Calculated properties

When HfCr3Cu2S8 (Pmna, No. 53) (absolute temperature 300 K) is calculated with r2SCAN meta-GGA, the frequency at 50% cumulative lattice thermal conductivity is 37 cm⁻¹ and the frequency at 90% cumulative lattice thermal conductivity is 94 cm⁻¹. When BaThP2O8 (C2/c, No. 15) (absolute temperature 300 K) is calculated with r2SCAN meta-GGA, the frequency at 50% cumulative lattice thermal conductivity is 47 cm⁻¹ and the frequency at 90% cumulative lattice thermal conductivity is 249 cm⁻¹. We ran r2SCAN+rVV10 on Sr6Te3Se2S (C2/m) (at 600 K) and found that its frequency at 50% cumulative lattice thermal conductivity is 47 cm⁻¹ and its frequency at 90% cumulative lattice thermal conductivity is 103 cm⁻¹. When Sm3Au3Bi4 (I-43d) (at 600 K) is calculated with r2SCAN+rVV10, the frequency at 50% cumulative lattice thermal conductivity is 23 cm⁻¹ and the frequency at 90% cumulative lattice thermal conductivity is 57 cm⁻¹. When VHfO4 (C2/m, No. 12) (absolute temperature 600 K) is calculated with r2SCAN+U, the frequency at 50% cumulative lattice thermal conductivity is 57 cm⁻¹ and the frequency at 90% cumulative lattice thermal conductivity is 312 cm⁻¹. We ran r2SCAN+rVV10 on Sc3SbTe3 (I4132, No. 214) (absolute temperature 300 K) and found that its frequency at 50% cumulative lattice thermal conductivity is 33 cm⁻¹ and its frequency at 90% cumulative lattice thermal conductivity is 118 cm⁻¹. When AlCd2AgS4 (I-42m, No. 121) (absolute temperature 300 K) is calculated with r2SCAN meta-GGA, the frequency at 50% cumulative lattice thermal conductivity is 24 cm⁻¹ and the frequency at 90% cumulative lattice thermal conductivity is 70 cm⁻¹. When Mg2SrF6 (P-31m, No. 162) (absolute temperature 300 K) is calculated with r2SCAN meta-GGA, the frequency at 50% cumulative lattice thermal conductivity is 68 cm⁻¹ and the frequency at 90% cumulative lattice thermal conductivity is 209 cm⁻¹.